Simulation summary

Within r2SCAN+rVV10, the etch reaction HfF4(s) + 4 H2O(g) → Hf(OH)4(g) + 4 HF(g) of HfF4 in its bulk form [C2/c] is found to have an overall energy of reaction per atom etched of 4.99 eV.
Within rev-vdW-DF2//r2SCAN+rVV10, the reaction Al* + 3 F* + 3 NH3(g) → Al vacancy + Al(NH2)3(g) + 3 HF(g) at a top Al atom (originally bonded to 3 O and 3 F) on fluorinated α-Al2O3(0001) with 15.3 F/nm² (1.37 nm² supercell) (remark: r2SCAN+rVV10 missed its lab check on which materials etch) is found to have an overall energy of reaction per atom etched of 6.96 eV.
Within r2SCAN+rVV10, the reaction Zr* + 4 F* + Hacnac(g) → ZrF3(acnac)(g) + HF(g) (acnac = 4-iminopent-2-en-2-olate) at the added Zr atom (originally bonded to 6 F) on β-ZrF4(100) with one added ZrF4 unit (1.54 nm² supercell) (remark: this method missed its lab check on which materials etch) is found to have an overall energy of reaction per atom etched of 1.88 eV.
The etch reaction SnF4(s) + 2 CH3OH(g) → SnF2(OCH3)2(g) + 2 HF(g) of SnF4 in its bulk form [I4/mmm] was studied in HSE06-D3(BJ)//r2SCAN+rVV10 (remark: only r2SCAN+rVV10 has a lab check's verdict), where its overall energy of reaction per atom etched equals 2.18 eV.
Within rev-vdW-DF2//r2SCAN+rVV10, the reaction Hf* + 4 F* + 2 Hacac(g) → Hf vacancy + HfF2(acac)2(g) + 2 HF(g) at a top Hf atom (originally bonded to 6 F; already out on the surface, 6.3 Å from its lattice site) on fluorinated monoclinic HfO2(-111), with 18.3 F per nm² (in a rebuilt form of the surface, 1.31 nm² cell) (remark: r2SCAN+rVV10 missed its lab check on which materials etch; the surface has many rebuilt forms, and lower ones may exist; the surface is metastable, as it has a lower form) is found to have an overall energy of reaction per atom etched of 1.67 eV.
The reaction Sn* + 4 F* + HI(g) → Sn vacancy + SnF3I(g) + HF(g) at a top Sn atom (originally bonded to 5 O and 1 F) on rutile-structured SnO2(110) after surface fluorination to 9.3 F/nm² (1.29 nm² supercell) was studied in HSE06-D3(BJ)//r2SCAN+rVV10 (remark: r2SCAN+rVV10 missed its lab check on which materials etch; sensitive to the slab's thickness), where its overall energy of reaction per atom etched equals 4.88 eV.
The reaction Al* + 3 F* + HCl(g) → Al vacancy + AlF2Cl(g) + HF(g) at a top Al atom (originally bonded to 6 F) on 6-coordinate surface site on α-AlF3(01-12) (1.92 nm² supercell) was studied in rev-vdW-DF2//r2SCAN+rVV10 (remark: r2SCAN+rVV10 missed its lab check on which materials etch), where its overall energy of reaction per atom etched equals 5.05 eV.
Within HSE06-D3(BJ)//r2SCAN+rVV10, the etch reaction NiF2(s) + 2 C2H6(g) → Ni(C2H5)2(g) + 2 HF(g) of NiF2 in its bulk form [P42/mnm] (remark: only r2SCAN+rVV10 has a lab check's verdict) is found to have an overall energy of reaction per atom etched of 5.42 eV.